Calculated properties

| compound | symmetry | system | functional | formation energy for EF in the middle of the band gap [eV] |
|---|---|---|---|---|
| orthorhombic CuInSe₃Zr | Cmcm, orthorhombic | V_{Cu}, in the growth that favours it most | r2SCAN with HSE06 band edges | 0.28 |